Computed values

Compound & Case & Theory & Remark & Result \\
\hline
Hf0.8Ca0.2O1.8 on top of 4H-SiC & - & dielectric-dependent PBE0 & a learned potential made the glass & calculated band gap of the dielectric 6.237 eV \\
LaPd3/Si(111) & - & r2SCAN with HSE06 band edges & this method failed its lab check & electron injection barrier 0.61 eV; hole injection barrier 0.51 eV \\
BiNi on HfO2 & - & DFT-r2SCAN & a learned potential made the glass; this method failed a lab check: effective work function on HfO₂ & effective work function 4.294 eV \\
Pm-3m LaSn3(100) on P213 RuGe(100) & - & r2SCAN+rVV10 with HSE06 band edges & this method failed a lab check: a barrier's change between two metals on one substrate & electron injection barrier 0.35 eV; hole injection barrier 0.20 eV \\
Ti3Pt on Al2O3 & - & DFT-r2SCAN & a learned potential made the glass; this method failed a lab check: effective work function on HfO₂ & effective work function 3.804 eV \\
Nb2Se(001)/Zr3N4(101) & - & r2SCAN+rVV10 & - & shortest interatomic distance across the interface 2.01 Å; interfacial dipole shift 0.32 eV \\
P21 HfZrO4(001) [ferroelectric hafnia (100)] on R-3c AlF3(01-12) & - & r2SCAN+rVV10 with HSE06 band edges & - & valence band offset of HfZrO4 with respect to AlF3 3.23 eV; conduction band offset of HfZrO4 with respect to AlF3 -1.80 eV \\
F-43m GaP(110) on Pm-3m Ca3BiN(110) & - & r2SCAN+rVV10 with HSE06 band edges & - & valence band offset of GaP with respect to Ca3BiN -1.94 eV; conduction band offset of GaP with respect to Ca3BiN -0.44 eV \\
Pm-3m YbHg(111) on C2/m MnPS3(001) & - & r2SCAN+rVV10 & this method failed a lab check: work of separation & work of separation 0.90 J/m2 \\
Fd-3m LaRh2(100) on I4mm BaSrTi2O6(110) [perovskite (100)] & - & r2SCAN+rVV10 with HSE06 band edges & this method failed a lab check: a barrier's change between two metals on one substrate & electron injection barrier 0.17 eV; hole injection barrier 3.13 eV \\
TiZnO3 on top of 4H-SiC & - & r2SCAN with hybrid band edges & a learned potential made the glass; this method failed a lab check: barrier for electrons & ΔE_c (TiZnO3 minus 4H-SiC) -0.18 eV \\
GaAs(110) with a Na2HgO2(110) overlayer & - & r2SCAN+rVV10 with HSE06 band edges & - & valence band offset of Na2HgO2 with respect to GaAs -2.78 eV; conduction band offset of Na2HgO2 with respect to GaAs -1.30 eV \\
AlP0.875Sb0.125/Cd0.125Mg0.875S0.875Te0.125, pseudomorphic on Ge(110) & - & HSE06 + SOC & this method failed a lab check: barrier for electrons & conduction band offset of Cd0.125Mg0.875S0.875Te0.125 with respect to AlP0.875Sb0.125 0.232 eV \\
Sn(100)–KTaO3(110) (cubic perovskite type) interface & - & r2SCAN+rVV10 & - & film–substrate separation 2.13 Å \\
Nb5Se4(110)/In2O3(110) stack & - & r2SCAN+rVV10 with HSE06 band edges & this method failed a lab check: a barrier's change between two metals on one substrate & electron injection barrier -0.25 eV; hole injection barrier 2.85 eV \\
LaRh2(110)/TiW(110) [bcc (110)] & - & r2SCAN+rVV10 & - & work of separation 4.40 J/m2; shortest interatomic distance across the interface 2.30 Å; work function of LaRh2 minus that of TiW -0.74 eV \\
Cr on Al2O3 & - & r2SCAN with HSE06 band edges & a learned potential made the glass; doubtful & hole injection barrier 4.182 eV \\
LaOF(101) with a rhombohedral Al2O3(0001) overlayer & - & r2SCAN+rVV10 with HSE06 band edges & - & valence band offset of Al2O3 with respect to LaOF -0.05 eV; conduction band offset of Al2O3 with respect to LaOF 1.76 eV \\
W with Cu in solid solution (450 K) & - & DFT-r2SCAN & - & free energy change per solute atom on segregation from the bulk to grain boundaries -1.254 eV; solute segregation energy at the strongest trapping site -1.633 eV; excess volume per solute atom -3.034 Å^3 \\
cubic GeTe(100)/Ge(100) & - & r2SCAN+rVV10 & - & shortest interatomic distance across the interface 2.44 Å; interfacial dipole shift 0.03 eV \\
GaAs/Al0.6875Ga0.3125As0.875P0.125, pseudomorphic on GaAs(001) & - & HSE06 + SOC & - & conduction band offset of Al0.6875Ga0.3125As0.875P0.125 with respect to GaAs 0.197 eV; valence band offset of GaAs with respect to Al0.6875Ga0.3125As0.875P0.125 0.448 eV; calculated E_g(GaAs) 1.304 eV; calculated E_g(Al0.6875Ga0.3125As0.875P0.125) 1.949 eV \\
Cu3TaS4(110)/BiAlO3(11-20) & - & r2SCAN+rVV10 & - & shortest interatomic distance across the interface 1.89 Å \\
Ge on (001) Si with Al substitution for either Ge or Si at the interface & areal density 1.69 × 10¹⁴ cm⁻² & DFT-r2SCAN & - & site energy when replacing a host atom in the second germanium atomic layer, with the main interface site taken as zero 0.00 eV; relative energy E_rel on an interior Ge lattice site (main interface site taken as zero) -0.10 eV \\
Zr5Te6(10-10)/Mo3Ga(111) & - & r2SCAN+rVV10 & - & work of separation 2.85 J/m2; shortest interatomic distance across the interface 2.63 Å; work function of Zr5Te6 minus that of Mo3Ga 0.18 eV \\
TaPt2/Si(111) & - & r2SCAN with HSE06 band edges & this method failed its lab check & electron injection barrier 0.69 eV; hole injection barrier 0.43 eV \\
Mo3Os on F-terminated diamond(110) & - & r2SCAN with HSE06 band edges & this method failed its lab check & electron injection barrier 0.38 eV; hole injection barrier 4.92 eV \\
Pm-3m LaPd3(111) on Pnma SrCaGe(100) & - & r2SCAN+rVV10 with HSE06 band edges & this method failed a lab check: a barrier's change between two metals on one substrate & electron injection barrier 0.55 eV; hole injection barrier 0.31 eV \\
Ti0.8La0.2O1.38N0.35 on top of 4H-SiC & - & r2SCAN with hybrid band edges & a learned potential made the glass; this method failed a lab check: barrier for electrons & ΔE_c (Ti0.8La0.2O1.38N0.35 minus 4H-SiC) -0.778 eV \\
YH2(111)/BaTiF6(11-20) stack & - & r2SCAN+rVV10 with HSE06 band edges & this method failed a lab check: a barrier's change between two metals on one substrate & electron injection barrier 0.46 eV; hole injection barrier 6.17 eV \\
Mo0.75W0.25Te2 on PtSe2 & - & r2SCAN+rVV10 with HSE06 band edges & - & conduction band offset of Mo0.75W0.25Te2 with respect to PtSe2 0.289 eV \\
VNi3(001)/PbClF(001) & - & r2SCAN+rVV10 & this method failed a lab check: work of separation & work of separation 1.04 J/m2 \\
Pm-3m FeCo(110) on P63/mmc NiSb(0001) & - & r2SCAN+rVV10 & - & shortest interatomic distance across the interface 2.37 Å; work function of FeCo minus that of NiSb 0.62 eV \\